DFT results

compound & space group & theory & DOS near E$_F$ (about ±0.2 eV) [states/eV per atom] & spin polarization near the Fermi level [%] & max. atomic spin moment m$_s$ [μ_B] \\
\hline
Nd$_2$FeIrO$_6$ & P4/mmm, No. 123 & PBEsol & 1.872 & 59.16 & 3.096 \\